DFT results

compound	method	remark	activation energy for migration of the Si–vacancy pair on Ir sites [eV]
bulk diffusion of Si in Ir	r2SCAN	this method missed its lab check	1.70